Calculated properties

Hf2CuIn in P4/mmm, No. 123 / HISS / lowest optical phonon at the zone centre (negative if imaginary): 81.07 cm⁻¹